DFT results

We ran r2SCAN meta-GGA on In-segregated Mo(110)/Ru(0001) coincidence interface (most stable site, one solute atom per 1.05 nm², matched at 15:16 surface cells, rotated by 24.7°, Ru strained by 3% and 0.9%) (remark: an idealized interface, with no sites tried inside the Ru) and found that its distance from the In solute to the nearest Ru atom is 2.56 Å, its distance from the In solute to the nearest Mo atom is 2.74 Å, its Bader charge of the In solute is 0.06 e and its Voronoi cell volume of the In solute is 17.1 Å3.